First-principles data

With DD-PBE0, we obtain for oxygen interstitial (O_i) in low-density amorphous InGaZnO₄, density 5.24 g/cc (site mean) (remark: a learned potential made the glass; not checked against measurements; it may sooner change its charge at some sites; a lower hop is often missed; the sites that gave a value needn't be typical) a lowest single-hop barrier (charge -2, the spare oxide ion moves on) of 0.93 eV.